r2SCAN+rVV10 gives SnSiGe2S4Se4 (Pm) (remark: doubtful) an electronic DOS in a window of about ±0.4 eV centered on the Fermi energy of 0.088 states/eV per atom. GGA-PBEsol predicts that Cd_{Sb} in Nb6BiSb (Pm-3, no. 200) (1/4 substitution) has a lattice constant a of 5.270 Å, an average bond length at the dopant site (12 nearest neighbors) of 2.948 Å and a relative variation of the volume per atom of 0.184 %.